compound	symmetry	functional	result
K5Ti3O6F5	P21	r²SCAN+rVV10	lowest eigenvalue of the piezoelectric strain tensor d_3jk (field along polar axis 3) -48.3 pC/N; largest shear piezoelectric strain constant 72.3 pC/N; largest squared coupling factor of the thickness-shear mode 14.8 %
bismuth tungsten oxide	No. 29	r2SCAN	lowest eigenvalue of the piezoelectric strain tensor d_3jk (field along polar axis 3) -3.0 pC/N; largest squared coupling factor of the thickness-shear mode 42.8 %; largest thin-film transverse piezoelectric coefficient e31,f 2.44 C/m²; largest ratio of the squared effective piezoelectric coefficient e31,f to the absolute permittivity 15.0 GPa
wurtzite zinc monoselenide	No. 186	LDA	lowest eigenvalue of the piezoelectric strain tensor d_3jk (field along polar axis 3) -0.7 pC/N; largest squared coupling factor of the thickness-shear mode 0.1 %; largest thin-film transverse piezoelectric coefficient e31,f 0.10 C/m²; largest ratio of the squared effective piezoelectric coefficient e31,f to the absolute permittivity 0.1 GPa
LiBe₂BS₄	No. 31	r2SCAN	lowest eigenvalue of the piezoelectric strain tensor d_3jk (field along polar axis 3) -0.2 pC/N; largest squared coupling factor of the thickness-shear mode 0.1 %; largest thin-film transverse piezoelectric coefficient e31,f 0.08 C/m²; largest ratio of the squared effective piezoelectric coefficient e31,f to the absolute permittivity 0.1 GPa
LiY₃SiSe₆S	No. 4	r²SCAN+rVV10	lowest eigenvalue of the piezoelectric strain tensor d_3jk (field along polar axis 3) -20.0 pC/N; largest squared coupling factor of the thickness-shear mode 19.8 %; largest thin-film transverse piezoelectric coefficient e31,f 1.39 C/m²; largest ratio of the squared effective piezoelectric coefficient e31,f to the absolute permittivity 10.9 GPa
SrGeP₂Se₆	No. 4	r²SCAN+rVV10	lowest eigenvalue of the piezoelectric strain tensor d_3jk (field along polar axis 3) -1.5 pC/N; largest squared coupling factor of the thickness-shear mode 1.2 %; largest thin-film transverse piezoelectric coefficient e31,f 0.12 C/m²; largest ratio of the squared effective piezoelectric coefficient e31,f to the absolute permittivity 0.1 GPa
CsV₃O₆(SeO₃)(TeO₃)	No. 173	PBEsol	lowest eigenvalue of the piezoelectric strain tensor d_3jk (field along polar axis 3) 3.7 pC/N; largest squared coupling factor of the thickness-shear mode 2.1 %; largest thin-film transverse piezoelectric coefficient e31,f 0.45 C/m²; largest ratio of the squared effective piezoelectric coefficient e31,f to the absolute permittivity 2.0 GPa
Sm₃TaO₇	No. 38	PBEsol	lowest eigenvalue of the piezoelectric strain tensor d_3jk (field along polar axis 3) -7.1 pC/N; largest squared coupling factor of the thickness-shear mode 11.0 %; largest thin-film transverse piezoelectric coefficient e31,f 1.84 C/m²; largest ratio of the squared effective piezoelectric coefficient e31,f to the absolute permittivity 13.9 GPa
Ca7Mg5Te4O24	R3	r2SCAN	lowest eigenvalue of the piezoelectric strain tensor d_3jk (field along polar axis 3) -3.2 pC/N; largest squared coupling factor of the thickness-shear mode 11.7 %; largest thin-film transverse piezoelectric coefficient e31,f 1.03 C/m²; largest ratio of the squared effective piezoelectric coefficient e31,f to the absolute permittivity 6.3 GPa
Li₂HgBr₄	No. 31	PBEsol	lowest eigenvalue of the piezoelectric strain tensor d_3jk (field along polar axis 3) -20.9 pC/N; largest squared coupling factor of the thickness-shear mode 11.0 %; largest thin-film transverse piezoelectric coefficient e31,f 0.28 C/m²; largest ratio of the squared effective piezoelectric coefficient e31,f to the absolute permittivity 1.2 GPa
Na₃Li₄Be₃Cl₁₃	No. 173	PBEsol	lowest eigenvalue of the piezoelectric strain tensor d_3jk (field along polar axis 3) -3.8 pC/N; largest squared coupling factor of the thickness-shear mode 3.0 %; largest thin-film transverse piezoelectric coefficient e31,f 0.18 C/m²; largest ratio of the squared effective piezoelectric coefficient e31,f to the absolute permittivity 0.7 GPa
RbNa₂TbCl₆	No. 146	PBEsol	lowest eigenvalue of the piezoelectric strain tensor d_3jk (field along polar axis 3) -3.4 pC/N; largest squared coupling factor of the thickness-shear mode 2.8 %; largest thin-film transverse piezoelectric coefficient e31,f 0.11 C/m²; largest ratio of the squared effective piezoelectric coefficient e31,f to the absolute permittivity 0.2 GPa
Rb₃TeO₃F₃	No. 146	r2SCAN	lowest eigenvalue of the piezoelectric strain tensor d_3jk (field along polar axis 3) -4.6 pC/N; largest shear piezoelectric strain constant 20.0 pC/N; largest squared coupling factor of the thickness-shear mode 5.8 %
phosphorus(V) oxide	No. 43	r2SCAN	lowest eigenvalue of the piezoelectric strain tensor d_3jk (field along polar axis 3) -2.6 pC/N; largest shear piezoelectric strain constant 36.4 pC/N; largest squared coupling factor of the thickness-shear mode 18.2 %
wurtzite lithium fluoride	-	PBEsol	lowest eigenvalue of the piezoelectric strain tensor d_3jk (field along polar axis 3) -13.2 pC/N; largest squared coupling factor of the thickness-shear mode 32.2 %; largest thin-film transverse piezoelectric coefficient e31,f 1.00 C/m²; largest ratio of the squared effective piezoelectric coefficient e31,f to the absolute permittivity 17.0 GPa
LuBiMoO6	Pca21	PBEsol	lowest eigenvalue of the piezoelectric strain tensor d_3jk (field along polar axis 3) -0.1 pC/N; largest squared coupling factor of the thickness-shear mode 14.4 %; largest thin-film transverse piezoelectric coefficient e31,f 0.87 C/m²; largest ratio of the squared effective piezoelectric coefficient e31,f to the absolute permittivity 3.4 GPa
rhombohedral PbZrO3	R3m	LDA	lowest eigenvalue of the piezoelectric strain tensor d_3jk (field along polar axis 3) 2.6 pC/N; largest squared coupling factor of the thickness-shear mode 35.6 %; largest thin-film transverse piezoelectric coefficient e31,f 3.90 C/m²; largest ratio of the squared effective piezoelectric coefficient e31,f to the absolute permittivity 33.9 GPa